{"formula": "CeO2", "sg": "Fm-3m, no. 225", "case": "decohesion between adjacent (111) planes, cubic fluorite phase, cleavage between two adjacent O planes spaced 1.57 Å apart", "xc": "r2SCAN", "decohesion energy without relaxation at a separation of 0.15 Å beyond the equilibrium interplanar spacing [J m⁻²]": 0.086, "decohesion energy without relaxation at a separation of 0.3 Å beyond the equilibrium interplanar spacing [J m⁻²]": 0.271, "decohesion energy without relaxation at a separation of 0.41 Å beyond the equilibrium interplanar spacing [J m⁻²]": 0.430, "decohesion energy without relaxation at a separation of 0.45 Å beyond the equilibrium interplanar spacing [J m⁻²]": 0.489, "decohesion energy without relaxation at a separation of 0.6 Å beyond the equilibrium interplanar spacing [J m⁻²]": 0.702, "decohesion energy without relaxation at a separation of 0.8 Å beyond the equilibrium interplanar spacing [J m⁻²]": 0.953}
{"formula": "MgO", "sg": "Fm-3m, no. 225", "case": "decohesion between adjacent (211) planes, cleavage across an interplanar gap of 0.86 Å, exposing Mg and O atoms on each side", "xc": "r2SCAN", "decohesion energy without relaxation at a separation of 0.15 Å beyond the equilibrium interplanar spacing [J m⁻²]": 0.184, "decohesion energy without relaxation at a separation of 0.3 Å beyond the equilibrium interplanar spacing [J m⁻²]": 0.642, "decohesion energy without relaxation at a separation of 0.45 Å beyond the equilibrium interplanar spacing [J m⁻²]": 1.263, "decohesion energy without relaxation at a separation of 0.6 Å beyond the equilibrium interplanar spacing [J m⁻²]": 1.969, "decohesion energy without relaxation at a separation of 0.71 Å beyond the equilibrium interplanar spacing [J m⁻²]": 2.509, "decohesion energy without relaxation at a separation of 0.8 Å beyond the equilibrium interplanar spacing [J m⁻²]": 2.951}
{"formula": "Si", "sg": "Fd-3m, no. 227", "case": "(111) cleavage through a layer of substitutional Pb on Si sites, lead sheet concentration 1.95/nm², equivalent to 1 in every 4 primitive planar cells, neutral supercell, split at an interlayer distance of 2.36 Å", "xc": "r2SCAN", "decohesion energy without relaxation at a separation of 0.25 Å beyond the equilibrium interplanar spacing [J m⁻²]": 0.233, "decohesion energy without relaxation at a separation of 0.45 Å beyond the equilibrium interplanar spacing [J m⁻²]": 0.600, "decohesion energy without relaxation at a separation of 0.6 Å beyond the equilibrium interplanar spacing [J m⁻²]": 0.908, "decohesion energy without relaxation at a separation of 0.65 Å beyond the equilibrium interplanar spacing [J m⁻²]": 1.012, "decohesion energy without relaxation at a separation of 0.9 Å beyond the equilibrium interplanar spacing [J m⁻²]": 1.515, "decohesion energy without relaxation at a separation of 1.4 Å beyond the equilibrium interplanar spacing [J m⁻²]": 2.344}
{"formula": "CaF2", "sg": "Fm-3m, no. 225", "case": "decohesion between adjacent (110) planes, CaF2-type, interlayer spacing of 1.92 Å at the cleavage plane, mixed Ca–F termination on both faces", "xc": "r2SCAN", "decohesion energy without relaxation at a separation of 0.15 Å beyond the equilibrium interplanar spacing [J m⁻²]": 0.061, "decohesion energy without relaxation at a separation of 0.3 Å beyond the equilibrium interplanar spacing [J m⁻²]": 0.203, "decohesion energy without relaxation at a separation of 0.45 Å beyond the equilibrium interplanar spacing [J m⁻²]": 0.378, "decohesion energy without relaxation at a separation of 0.49 Å beyond the equilibrium interplanar spacing [J m⁻²]": 0.427, "decohesion energy without relaxation at a separation of 0.6 Å beyond the equilibrium interplanar spacing [J m⁻²]": 0.562, "decohesion energy without relaxation at a separation of 0.8 Å beyond the equilibrium interplanar spacing [J m⁻²]": 0.791}
{"formula": "Al", "sg": "Fm-3m", "case": "cleavage through a sheet of Be on Al sites in the (111) plane, 3.63 Be per nm² or 1 per 4 primitive cells of the plane, neutral cell, cut between atomic planes 2.30 Å apart", "xc": "r2SCAN", "decohesion energy without relaxation at a separation of 2.2 Å beyond the equilibrium interplanar spacing [J m⁻²]": 1.846, "unrelaxed cleavage energy at full separation [J m⁻²]": 2.049}
{"formula": "Mo", "sg": "Im-3m", "case": "cleavage through a sheet of S on Mo sites in the (110) plane, 3.56 S per nm² or 1 per 4 primitive cells of the plane, neutral cell, cut between atomic planes 2.23 Å apart", "xc": "r2SCAN", "decohesion energy without relaxation at a separation of 0.25 Å beyond the equilibrium interplanar spacing [J m⁻²]": 0.309, "decohesion energy without relaxation at a separation of 0.45 Å beyond the equilibrium interplanar spacing [J m⁻²]": 0.838, "decohesion energy without relaxation at a separation of 0.6 Å beyond the equilibrium interplanar spacing [J m⁻²]": 1.290, "decohesion energy without relaxation at a separation of 0.65 Å beyond the equilibrium interplanar spacing [J m⁻²]": 1.443, "decohesion energy without relaxation at a separation of 0.9 Å beyond the equilibrium interplanar spacing [J m⁻²]": 2.177, "decohesion energy without relaxation at a separation of 1.4 Å beyond the equilibrium interplanar spacing [J m⁻²]": 3.329}
{"formula": "Cu", "sg": "Fm-3m, no. 225", "case": "(111) cleavage through a layer of substitutional Rh on Cu sites, rhodium sheet concentration 4.52/nm², equivalent to 1 in every 4 primitive planar cells, neutral supercell, split at an interlayer distance of 2.06 Å", "xc": "r2SCAN", "decohesion energy without relaxation at a separation of 0.25 Å beyond the equilibrium interplanar spacing [J m⁻²]": 0.308, "decohesion energy without relaxation at a separation of 0.45 Å beyond the equilibrium interplanar spacing [J m⁻²]": 0.761, "decohesion energy without relaxation at a separation of 0.65 Å beyond the equilibrium interplanar spacing [J m⁻²]": 1.228, "decohesion energy without relaxation at a separation of 0.9 Å beyond the equilibrium interplanar spacing [J m⁻²]": 1.742, "decohesion energy without relaxation at a separation of 1.4 Å beyond the equilibrium interplanar spacing [J m⁻²]": 2.460, "decohesion energy without relaxation at a separation of 2.2 Å beyond the equilibrium interplanar spacing [J m⁻²]": 3.000}
{"formula": "AuAl2", "sg": "Fm-3m, no. 225", "case": "decohesion between adjacent (110) planes, CaF2-type, interlayer spacing of 2.12 Å at the cleavage plane, mixed Au–Al termination on both faces", "xc": "r2SCAN", "decohesion energy without relaxation at a separation of 1.4 Å beyond the equilibrium interplanar spacing [J m⁻²]": 2.035, "decohesion energy without relaxation at a separation of 1.9 Å beyond the equilibrium interplanar spacing [J m⁻²]": 2.371, "decohesion energy without relaxation at a separation of 2.6 Å beyond the equilibrium interplanar spacing [J m⁻²]": 2.559, "decohesion energy without relaxation at a separation of 3.6 Å beyond the equilibrium interplanar spacing [J m⁻²]": 2.643, "unrelaxed cleavage energy at full separation [J m⁻²]": 2.669}